First-principles data

Crystal	Symmetry	Functional	Remark	Transverse acoustic velocity v$_{T}$ in polycrystalline form [km/s]	Elastic-constant Debye temperature T$_{D}$ [K]
TiCu$_{7}$Au$_{2}$	C2/m	MACE-MPA-0 (machine-learned potential)	-	1.947	273.0
V$_{5}$Co$_{8}$	R-3m	DFT-r2SCAN	doubtful	3.405	494.2
Sc$_{4}$AlInSi$_{4}$	P4/m	DFT-r2SCAN	-	4.121	518.1
Co$_{4}$PdNi	P3m1	DFT-PBEsol	-	3.204	476.3